crystal & space group & system & theory & remark & electron work function [eV] \\
\hline
Cu₄Ni₄Rh(1 0 0) & I4/mmm & 7.6 Å film & r2SCAN+rVV10 & - & 4.41 \\
Fe4Co4PtNi & Amm2 & (010) surface, 3.6 Å film & GGA-PBEsol & - & 4.78 \\
Al₄CuPdSc₂(0 1 0) & Amm2 & 10.3 Å film & r²SCAN & - & 4.28 \\
Au2Al & Cmc21 & (010) surface, 4.4 Å film & BEEF-vdW & - & 4.80 \\
Ga₂Cu₂Y(1 0 0) & P4/nmm & 4.0 Å film & GGA-PBEsol & - & 4.20 \\
HfGe & Fm-3m & (001) surface, 5.4 Å film & OFR2 & doubtful & 4.43 \\
Al₃IrRu₂Sc₃(101̄0) & P6̄2m & 5.9 Å film & r²SCAN & - & 3.74 \\
Pd₅Rh(1 0 1) & P4/mmm & 8.0 Å film & GGA-PBEsol & - & 5.00 \\
WVGeSi₃(0 1 0) & Amm2 & 6.8 Å film & GGA-PBEsol & - & 4.31 \\
YGaI & P-3m1 & sheet, 2 layers & r2SCAN+D3(BJ) & - & 4.14 \\
Ga₂Pt₂ScCa(112̄0) & P3̄m1 & 4.4 Å film & GGA-PBEsol & - & 3.96 \\
RhNiP & P-62m & (10-10) surface, 15.3 Å film & HSE & - & 4.95 \\
MoW₆(1 0 0) & Fmmm & 7.9 Å film & mBEEF & - & 4.31 \\
WHf₂Si₂(1 0 0) & P4/mbm & 16.5 Å film & r²SCAN & - & 4.13 \\
ZnPt₂MgSr(1 0 0) & I4̄m2 & 8.3 Å film & r²SCAN & - & 3.49 \\
RuW₄V₅ & - & film, in (101) orientation,, about 9 Å thick ({510} on the underlying cubic axes) & LDA & - & 3.56 \\